Computed values

(CH₃)₂NNH₂ on the N/Ti-terminated (100) surface of TiN | optB88-vdW//rev-vdW-DF2 (remark: the same calculation in rev-vdW-DF2 missed its lab check on binding energies) | harmonic free energy of adsorption at 10 Pa (200 °C): 0.12 eV | harmonic free energy of adsorption at 10 Pa (300 °C): 0.39 eV | harmonic free energy of adsorption at 10 Pa (400 °C): 0.66 eV
ScCp2Cl adsorbed on Sc/Si-terminated ScSi(010) (axes c < a < b) | RPBE//rev-vdW-DF2 (remark: the same calculation in rev-vdW-DF2 missed its lab check on binding energies) | harmonic free energy of adsorption at 10 Pa (200 °C): 0.75 eV | harmonic free energy of adsorption at 10 Pa (300 °C): 1.04 eV | harmonic free energy of adsorption at 10 Pa (400 °C): 1.33 eV
CHCOH on Ru(101̄5) | rev-vdW-DF2 (remark: this method missed its lab check on binding energies) | harmonic free energy of adsorption at 10 Pa (200 °C): -2.53 eV | harmonic free energy of adsorption at 10 Pa (300 °C): -2.25 eV | harmonic free energy of adsorption at 10 Pa (400 °C): -1.98 eV
CH₃CCH on Mo(111) | optB88-vdW//rev-vdW-DF2 (remark: the same calculation in rev-vdW-DF2 missed its lab check on binding energies) | harmonic free energy of adsorption at 10 Pa (200 °C): -1.68 eV | harmonic free energy of adsorption at 10 Pa (300 °C): -1.41 eV | harmonic free energy of adsorption at 10 Pa (400 °C): -1.14 eV
Co(0001) slab with adsorbed atomic I | optB88-vdW//rev-vdW-DF2 (remark: the same calculation in rev-vdW-DF2 missed its lab check on binding energies) | harmonic free energy of adsorption at 10 Pa (200 °C): -2.21 eV | harmonic free energy of adsorption at 10 Pa (300 °C): -2.00 eV | harmonic free energy of adsorption at 10 Pa (400 °C): -1.80 eV
SiH3OCH(CH2N(CH3)2)(CH3) adsorbed on Ni/Si-terminated NiSi(010) (axes b < a < c) | rev-vdW-DF2 (remark: this method missed its lab check on binding energies) | harmonic free energy of adsorption at 10 Pa (200 °C): -0.12 eV | harmonic free energy of adsorption at 10 Pa (300 °C): 0.20 eV | harmonic free energy of adsorption at 10 Pa (400 °C): 0.51 eV
CH₄* on TiSi₂(131) (C54 phase, Si/Ti termination, cell with a < b < c) | rev-vdW-DF2 (remark: this method missed its lab check on binding energies) | harmonic free energy of adsorption at 10 Pa (200 °C): 0.53 eV | harmonic free energy of adsorption at 10 Pa (300 °C): 0.72 eV | harmonic free energy of adsorption at 10 Pa (400 °C): 0.91 eV
CoAl(110) slab with Al/Co termination carrying adsorbed Al(acac)I2, acac: acetylacetonate | RPBE//rev-vdW-DF2 (remark: the same calculation in rev-vdW-DF2 missed its lab check on binding energies; an adsorbate has partly split; some starts fell apart, so it may be short-lived) | harmonic free energy of adsorption at 10 Pa (200 °C): -0.28 eV | harmonic free energy of adsorption at 10 Pa (300 °C): 0.01 eV | harmonic free energy of adsorption at 10 Pa (400 °C): 0.29 eV
cyclic C(CHCH₃)CHCHCHCH adsorbed on Al-terminated RuAl(100) | rev-vdW-DF2 (remark: this method missed its lab check on binding energies) | harmonic free energy of adsorption at 10 Pa (200 °C): -1.23 eV | harmonic free energy of adsorption at 10 Pa (300 °C): -0.94 eV | harmonic free energy of adsorption at 10 Pa (400 °C): -0.65 eV
NHNH on Ni(111) | RPBE//rev-vdW-DF2 (remark: the same calculation in rev-vdW-DF2 missed its lab check on binding energies) | harmonic free energy of adsorption at 10 Pa (200 °C): 0.34 eV | harmonic free energy of adsorption at 10 Pa (300 °C): 0.60 eV | harmonic free energy of adsorption at 10 Pa (400 °C): 0.86 eV
CH₃CCH adsorbed on the (110) facet of Al₃Ta with Al as the terminating layer | optB88-vdW//rev-vdW-DF2 (remark: the same calculation in rev-vdW-DF2 missed its lab check on binding energies) | harmonic free energy of adsorption at 10 Pa (200 °C): -0.37 eV | harmonic free energy of adsorption at 10 Pa (300 °C): -0.10 eV | harmonic free energy of adsorption at 10 Pa (400 °C): 0.16 eV
adsorbed SiCl₃CH₂CHCH₂ on the Si-terminated (011) facet of IrSi (axes chosen so that b < a < c) | rev-vdW-DF2 (remark: this method missed its lab check on binding energies) | harmonic free energy of adsorption at 10 Pa (200 °C): 0.20 eV | harmonic free energy of adsorption at 10 Pa (300 °C): 0.51 eV | harmonic free energy of adsorption at 10 Pa (400 °C): 0.82 eV
CH₃ adsorbate on the Si termination of hexagonal MoSi₂(101̄1) | rev-vdW-DF2 (remark: this method missed its lab check on binding energies) | harmonic free energy of adsorption at 10 Pa (200 °C): -1.24 eV | harmonic free energy of adsorption at 10 Pa (300 °C): -1.00 eV | harmonic free energy of adsorption at 10 Pa (400 °C): -0.77 eV
Si(CH₃)₃(OC(CF₃)(CHC(CF₃)(O))) on a (111)-oriented copper surface | rev-vdW-DF2 (remark: this method missed its lab check on binding energies) | harmonic free energy of adsorption at 10 Pa (200 °C): 0.72 eV | harmonic free energy of adsorption at 10 Pa (300 °C): 1.04 eV | harmonic free energy of adsorption at 10 Pa (400 °C): 1.36 eV
adsorbed atomic Br on Si-terminated Mo₃Si(110) | rev-vdW-DF2 (remark: this method missed its lab check on binding energies) | harmonic free energy of adsorption at 10 Pa (200 °C): -1.97 eV | harmonic free energy of adsorption at 10 Pa (300 °C): -1.76 eV | harmonic free energy of adsorption at 10 Pa (400 °C): -1.56 eV
CH3CCH adsorbed on W(110) | rev-vdW-DF2 (remark: this method missed its lab check on binding energies) | harmonic free energy of adsorption at 10 Pa (200 °C): -3.09 eV | harmonic free energy of adsorption at 10 Pa (300 °C): -2.82 eV | harmonic free energy of adsorption at 10 Pa (400 °C): -2.55 eV
cyclo-CH₂CH₂CH₂CHCH adsorbed on Rh(211) | rev-vdW-DF2 (remark: this method missed its lab check on binding energies) | harmonic free energy of adsorption at 10 Pa (200 °C): -0.59 eV | harmonic free energy of adsorption at 10 Pa (300 °C): -0.33 eV | harmonic free energy of adsorption at 10 Pa (400 °C): -0.06 eV
CH₃CH₂NHCH₃ on Ir(111) | rev-vdW-DF2 (remark: this method missed its lab check on binding energies) | harmonic free energy of adsorption at 10 Pa (200 °C): -0.20 eV | harmonic free energy of adsorption at 10 Pa (300 °C): 0.07 eV | harmonic free energy of adsorption at 10 Pa (400 °C): 0.34 eV
cyclo[CH(CH2CH3)CH2CH2CH2CH2] adsorbed on Ru/Si-terminated CsCl-type RuSi(110) | r2SCAN+rVV10//rev-vdW-DF2 (remark: the same calculation in rev-vdW-DF2 missed its lab check on binding energies) | harmonic free energy of adsorption at 10 Pa (200 °C): 0.38 eV | harmonic free energy of adsorption at 10 Pa (300 °C): 0.65 eV | harmonic free energy of adsorption at 10 Pa (400 °C): 0.92 eV
Sc(MeCp)3 adsorbed on Al/Sc-terminated Al3Sc(111) | optB88-vdW//rev-vdW-DF2 (remark: the same calculation in rev-vdW-DF2 missed its lab check on binding energies) | harmonic free energy of adsorption at 10 Pa (200 °C): -0.20 eV | harmonic free energy of adsorption at 10 Pa (300 °C): 0.10 eV | harmonic free energy of adsorption at 10 Pa (400 °C): 0.41 eV
NO on Pt(111) | r2SCAN+rVV10//rev-vdW-DF2 (remark: the same calculation in rev-vdW-DF2 missed its lab check on binding energies) | harmonic free energy of adsorption at 10 Pa (200 °C): -0.93 eV | harmonic free energy of adsorption at 10 Pa (300 °C): -0.68 eV | harmonic free energy of adsorption at 10 Pa (400 °C): -0.43 eV
AlCpCl2 adsorbed on Al-terminated θ-CuAl2(001) | r2SCAN+rVV10//rev-vdW-DF2 (remark: the same calculation in rev-vdW-DF2 missed its lab check on binding energies) | harmonic free energy of adsorption at 10 Pa (200 °C): -0.33 eV | harmonic free energy of adsorption at 10 Pa (300 °C): -0.08 eV | harmonic free energy of adsorption at 10 Pa (400 °C): 0.17 eV
Al(dmap)(CH3)2 adsorbed on Al/Ni-terminated NiAl(110), dmap: 1-dimethylamino-2-propoxide | r2SCAN+rVV10//rev-vdW-DF2 (remark: the same calculation in rev-vdW-DF2 missed its lab check on binding energies) | harmonic free energy of adsorption at 10 Pa (200 °C): -0.11 eV | harmonic free energy of adsorption at 10 Pa (300 °C): 0.18 eV | harmonic free energy of adsorption at 10 Pa (400 °C): 0.47 eV
HfCl₄* on Si-terminated HfSi(210) (cell axes b < c < a) | RPBE//rev-vdW-DF2 (remark: the same calculation in rev-vdW-DF2 missed its lab check on binding energies) | harmonic free energy of adsorption at 10 Pa (200 °C): 0.29 eV | harmonic free energy of adsorption at 10 Pa (300 °C): 0.57 eV | harmonic free energy of adsorption at 10 Pa (400 °C): 0.84 eV
Si₃H₈* on Si-terminated TiSi(210) (cell axes b < c < a) | rev-vdW-DF2 (remark: this method missed its lab check on binding energies; an adsorbate has partly split) | harmonic free energy of adsorption at 10 Pa (200 °C): -0.89 eV | harmonic free energy of adsorption at 10 Pa (300 °C): -0.57 eV | harmonic free energy of adsorption at 10 Pa (400 °C): -0.26 eV
H2 adsorbed on Si/Ti-terminated Ti5Si3(0001) | r2SCAN+rVV10//rev-vdW-DF2 (remark: the same calculation in rev-vdW-DF2 missed its lab check on binding energies; run without spin, with rev-vdW-DF2's change with spin added; the program warned about an electronic state) | harmonic free energy of adsorption at 10 Pa (200 °C): 0.54 eV | harmonic free energy of adsorption at 10 Pa (300 °C): 0.73 eV | harmonic free energy of adsorption at 10 Pa (400 °C): 0.91 eV
CO adsorbed at the Si-terminated (011) face of MnP-structured RhSi, with axes b < a < c | RPBE//rev-vdW-DF2 (remark: the same calculation in rev-vdW-DF2 missed its lab check on binding energies) | harmonic free energy of adsorption at 10 Pa (200 °C): 0.37 eV | harmonic free energy of adsorption at 10 Pa (300 °C): 0.60 eV | harmonic free energy of adsorption at 10 Pa (400 °C): 0.84 eV
surface species SiH₃N(C(CH₃)(NCH₃))(CH₃) on mixed-terminated (Co/Si) CoSi(100) | r2SCAN+rVV10//rev-vdW-DF2 (remark: the same calculation in rev-vdW-DF2 missed its lab check on binding energies; some starts fell apart, so it may be short-lived; the slab's lower magnetic state isn't used) | harmonic free energy of adsorption at 10 Pa (200 °C): -1.45 eV | harmonic free energy of adsorption at 10 Pa (300 °C): -1.12 eV | harmonic free energy of adsorption at 10 Pa (400 °C): -0.79 eV
C₂H₂ adsorbed at the Ni-terminated (100) face of δ-Ni₂Si, with axes b < a < c | optB88-vdW//rev-vdW-DF2 (remark: the same calculation in rev-vdW-DF2 missed its lab check on binding energies) | harmonic free energy of adsorption at 10 Pa (200 °C): -0.69 eV | harmonic free energy of adsorption at 10 Pa (300 °C): -0.42 eV | harmonic free energy of adsorption at 10 Pa (400 °C): -0.16 eV
SiF3N(CH3)2 adsorbed on Si-terminated CoSi2(111) | r2SCAN+rVV10//rev-vdW-DF2 (remark: the same calculation in rev-vdW-DF2 missed its lab check on binding energies) | harmonic free energy of adsorption at 10 Pa (200 °C): 0.71 eV | harmonic free energy of adsorption at 10 Pa (300 °C): 0.97 eV | harmonic free energy of adsorption at 10 Pa (400 °C): 1.23 eV
adsorbed HCp on the (100) surface of HfN terminated by both hafnium and nitrogen | r2SCAN+rVV10//rev-vdW-DF2 (remark: the same calculation in rev-vdW-DF2 missed its lab check on binding energies; the program warned about an electronic state) | harmonic free energy of adsorption at 10 Pa (200 °C): -0.94 eV | harmonic free energy of adsorption at 10 Pa (300 °C): -0.67 eV | harmonic free energy of adsorption at 10 Pa (400 °C): -0.39 eV
SiI₂ adsorbed on the (110) facet of Mo₅Si₃ with Si as the terminating layer | optB88-vdW//rev-vdW-DF2 (remark: the same calculation in rev-vdW-DF2 missed its lab check on binding energies) | harmonic free energy of adsorption at 10 Pa (200 °C): -1.44 eV | harmonic free energy of adsorption at 10 Pa (300 °C): -1.16 eV | harmonic free energy of adsorption at 10 Pa (400 °C): -0.90 eV